Calculated properties

r²SCAN run on double perovskite NaLa2OsO6, at 300 K finished: lattice thermal conductivity κL = 3.2 W/m-K, isotopically pure κph = 3.2 W/m-K, polycrystalline lattice thermal conductivity (100 nm grain size) = 2.2 W/m-K, thermal diffusivity of the lattice = 1.3 mm²/s, isochoric heat capacity per unit volume = 2.50 MJ/(m³ K), heat-capacity-weighted relative anharmonic linewidth (% of phonon frequency) = 2.8